{"compound": "reaction NbF5(PH3)(g) → NbF5(g) + PH3(g)", "method": "r2SCAN-D4//ωB97X-D3(BJ)", "remark": "not checked against measurements", "bond dissociation energy at 0 K [eV]": 0.47}
{"compound": "gas-phase dissociation MoO2Cl(NEt2) → MoO2(NEt2) + Cl", "method": "r2SCAN-D4//ωB97X-D3(BJ)", "remark": "not checked against measurements", "bond dissociation energy at 0 K [eV]": 4.49}
{"compound": "the gas-phase dissociation MnCpF → MnF + Cp", "method": "r2SCAN-D4//ωB97X-D3(BJ)", "remark": "not checked against measurements", "bond dissociation energy at 0 K [eV]": 3.09}
{"compound": "dissociation of SiH2I into SiH2 and I in the gas phase", "method": "PBE0-D3(BJ)//ωB97X-D3(BJ)", "remark": "not checked against measurements", "bond dissociation energy at 0 K [eV]": 2.54}
{"compound": "the gas-phase dissociation AsH2Br → AsH2 + Br", "method": "CCSD(T)//ωB97X-D3(BJ)", "remark": "not checked against measurements", "bond dissociation energy at 0 K [eV]": 2.53}
{"compound": "reaction GaCl(NH2)(g) → GaCl(g) + NH2(g)", "method": "CCSD(T)//ωB97X-D3(BJ)", "remark": "not checked against measurements", "bond dissociation energy at 0 K [eV]": 1.36}
{"compound": "gas-phase dissociation HfMeCl2 → HfMeCl + Cl", "method": "r2SCAN-D4//ωB97X-D3(BJ)", "remark": "not checked against measurements", "bond dissociation energy at 0 K [eV]": 5.49}
{"compound": "the gas-phase dissociation GaMe2(NC4H8) → GaMe2 + NC4H8", "system": "ligand: pyrrolidino", "method": "r2SCAN-D4//ωB97X-D3(BJ)", "remark": "not checked against measurements", "bond dissociation energy at 0 K [eV]": 3.11}
{"compound": "dissociation of TiH2Cl into TiHCl and H in the gas phase", "method": "PBE0-D3(BJ)//ωB97X-D3(BJ)", "remark": "not checked against measurements", "bond dissociation energy at 0 K [eV]": 2.40}
{"compound": "gas-phase dissociation In(C5Me5)Me → In(C5Me5) + CH3", "method": "r2SCAN-D4//ωB97X-D3(BJ)", "remark": "not checked against measurements", "bond dissociation energy at 0 K [eV]": 0.29}
{"compound": "gas-phase dissociation SnMeCl2 → SnMeCl + Cl", "method": "PBE0-D3(BJ)//ωB97X-D3(BJ)", "remark": "not checked against measurements", "bond dissociation energy at 0 K [eV]": 2.59}
{"compound": "dissociation of AlBrI into AlBr and I in the gas phase", "method": "PBE0-D3(BJ)//ωB97X-D3(BJ)", "remark": "not checked against measurements", "bond dissociation energy at 0 K [eV]": 1.78}